Computed values

With r²SCAN+rVV10, we obtain for Ti-doped monoclinic HfO2 (P21/c) with 6.25% of cation sites substituted (in-plane lattice fixed to the polar phase's (001) plane at -1% biaxial strain, most stable orientation of this phase, one Hf30Ti2O64 special quasirandom structure) an average Bader charge per Ti atom of 2.35 e, an average Bader charge per Hf atom of 2.72 e and an average Bader charge per O atom of -1.35 e. Calculations on Al segregant at the Σ11 (332)[1-10] STGB in fcc Cu (one segregated atom for every 1.20 nm² of boundary) with DFT (PBEsol) (remark: only its sign in r2SCAN was checked against measurements) yield a ΔW_sep per solute atom (Rice-Wang), as-cleaved solute site, negative for embrittlement of -0.01 eV. Calculations on a C atom (bonded to 3 H and N; one of 4 alike) of intact adsorbed SiMe2(NMe2)2 on (111)-oriented CoSi2 with a bare surface ending in the atomic planes Si, Co, Si (0.91 nm⁻² coverage) with PBEsol ΔSCF on r²SCAN+rVV10 geometries (remark: its lab check passed, but had no case like this; the hole is probably overscreened in this small cell) yield an EB(C 1s) (EF = 0, calibrated to one experimental line) of 285.85 eV. Calculations on shear displacement of 1/3[1-100] across the (0001) slip plane in aluminium nitride (AlN) (P63mc) (slip between the narrowly spaced planes (glide set), biaxial in-plane strain of +2%) with LDA on r²SCAN geometries (remark: not checked against measurements) yield an unstable stacking energy, atoms relaxed only perpendicular to the fault plane of 2280 mJ/m² and a generalised stacking fault energy at complete slip, with relaxation restricted to the normal direction of 266 mJ/m². Calculations on a metal with a share of the trapped electrons at an O vacancy (charge 0) in amorphous oxide with a metal composition of In:Ga:Zn = 5:1:3 with r²SCAN ΔSCF (remark: not checked against measurements; a learned potential made the glass; some sites may ionize in a larger cell) yield a Zn 2p core-level shift (CLS) averaged over 5 Zn sites and referenced to the mean Zn binding energy in the defect-free film of 0.08 eV, a lowest Zn 2p binding energy shift among 5 Zn sites with respect to the Zn average in the defect-free film of -0.15 eV, a Zn 2p core-level binding energy shift relative to the Zn average in the defect-free film (maximum over 5 sites where the atom is Zn) of 0.22 eV and a 1-standard-deviation spread of the Zn 2p XPS chemical shift over the 5 sites at which that atom is zinc of 0.14 eV. With DD-PBE0, we obtain for F on O's site in amorphous Ga-Zn oxide (Ga:Zn = 5:1) (at an O site originally bonded to Ga at 1.81 Å, Ga at 1.87 Å, Ga at 1.96 Å) (remark: a learned potential made the glass; not checked against measurements; one site in one model) an energy change on filling the oxygen vacancy from ½F2 (charge 0 before and +1 after, Fermi level at the conduction band edge, negative if favourable) of -3.15 eV and an energy change on filling the oxygen vacancy from ½F2 (charge +2 before and +1 after, Fermi level at the conduction band edge, negative if favourable) of -5.91 eV. Calculations on the 54 In atoms in amorphous indium gallium oxide with an atomic In:Ga ratio of 3:1 (quenched, defect-free, sample ID 4) with HSE06 on r²SCAN geometries (remark: such values missed their lab check, which had only other elements; a learned potential made the glass) yield a mean absolute C_Q(¹¹⁵In) (all sites) of 205 MHz, a mean absolute ¹¹⁵In quadrupolar coupling constant C_Q over the 20 sites coordinated by 5 O atoms of 247 MHz and a mean absolute ¹¹⁵In quadrupolar coupling constant C_Q over the 33 sites coordinated by 6 O atoms of 175 MHz. With transition-state theory on rev-vdW-DF2//r²SCAN+rVV10, we obtain for the reaction Hf(MeCp)2Me(OMe) → C14H19HfO* + H* (by C-H scission; Hf(MeCp)2Me(OMe) = methoxo(methyl)bis(methylcyclopentadienyl)hafnium) at a full inhibitor layer of acetic acid (bound by AcOH → C2H3O2* + ½ H2; 7.6 per nm²), less one molecule per cell, on clean Ru(0001) surface (1.57 nm² supercell, gas pressure 10 Pa) (remark: not checked against measurements; with estimated vibrations) an Arrhenius Ea of the reaction from the adsorbed state at 250 °C of 1.82 eV, a log10[k(250 °C)/s⁻¹] for the adsorbed precursor state reacting of -7.0 and a decadic logarithm of the reaction probability per incident molecule at 250 °C of -21.9. Calculations on a free-standing (011) slab of polar orthorhombic (Pca21) HfO2 with 8 cation layers (ε_biaxial = +3%, 1 OH⁻(ads) on P+ and 1 H⁺(ads) on P− per cell of area 39 Å², polar axis ∥ [001]) with HSE06 on r²SCAN+rVV10 geometries (remark: not checked against measurements; sensitive to the arrangement of H; the k-mesh can miss a band edge) yield an electron affinity (EA) based on the bulk conduction band edge, on the face with positive polarisation charge of 2.34 eV and an electron affinity E_vac − EC (bulk EC, surface with negative bound polarization charge) of 0.35 eV. With transition-state theory on optB88-vdW//r²SCAN+rVV10, we obtain for the reaction [C2H3O2]* + Hf(NMe2)4 → NMe2* + [C2H3O2]Hf(NMe2)3* (Hf(NMe2)4 = tetrakis(dimethylamido)hafnium) at a full inhibitor layer of acetic acid (bound by AcOH → C2H3O2* + ½ H2; 6.8 per nm²), less one molecule per cell, on clean Co(0001) surface (1.47 nm² supercell, gas pressure 10 Pa) (remark: not checked against measurements; an upper limit; from a constrained structure, not a true saddle; the final products' energy is unknown; the true top may be higher; with estimated vibrations) a log10 of net reaction events per site per second at 150 °C, disregarding competing reactions of -18.3, a log10 of net reaction events per site per second at 250 °C, disregarding competing reactions of -15.9 and a log10 of net reaction events per site per second at 350 °C, disregarding competing reactions of -14.1. Calculations on the monocation [Ni(HS)(H2O)5]⁺ in water solution (octahedral, triplet; ligand, in any protonation state: sulfide) with B3LYP-D4/C-PCM with no outer waters yield an O–H bond length for the most positively charged H of 0.972 Å, a zero point energy EZP of 346.3 kJ mol⁻¹ and a number of atoms directly bonded to the nickel atom of 6. Calculations on a surface Rh atom (bonded to H and 9 Rh, and to 2 B of the adsorbate; 0.1 Å above the adsorbate-free surface's top heavy atom) beside reacted B2H6 (split into B2H5 (on Rh) and H (on Rh)) on clean Rh(111) surface (1.01 nm⁻² coverage) with PBEsol ΔSCF on r²SCAN+rVV10 geometries (remark: its lab check passed, but had no case like this; other products may be lower) yield an EB(Rh 3d5/2) (EF = 0, calibrated to one experimental line) of 307.30 eV and a Rh 3d5/2 core-level shift with respect to the substrate line of 0.08 eV. With ωB97X-D3(BJ), we obtain for gaseous InMe2(NHMe) (name: dimethyl(methylamido)indium) a Hirshfeld charge of the indium atom of 0.60 e, a Hirshfeld group charge of each methyl ligand of -0.18 e and a Hirshfeld charge on the methylamido ligand of -0.25 e. With PBEsol on r²SCAN+rVV10 geometries, we obtain for a wurtzite-phase AlN(0001) film with top and bottom RuAl(110) electrodes shorted together (tFE = 8 cation layers, RuAl (CsCl type) strained to match the FE, single domain, abrupt metal/FE interfaces) (remark: the same calculation in r2SCAN+rVV10 missed its lab check; the electrode is strained by up to 6.2%; an electrode reconstructed; includes any change in the interface's bonding) an n-type Schottky barrier for P away from the electrode relative to P toward it of -0.29 eV. With DFT (PBEsol), we obtain for Ca-substituted perovskite BaTiO3 (2 Ca on Ba sites per 8 formula units) (quasi-random site occupation (one cell), zero-stress geometry) (remark: not checked against measurements; the perovskite cell's tilts and polarity may come from its cation order) a total energy relative to the perovskite end members (0.75 BaTiO3 + 0.25 CaTiO3) of 94.7 meV per formula unit. With r²SCAN-D4//ωB97X-D3(BJ), we obtain for the gas-phase dissociative ionization e⁻ + InMe2F → InMeF⁺ + CH3 + 2 e⁻ (remark: not checked against measurements) an Eth (thermochemical, 0 K) of 9.63 eV.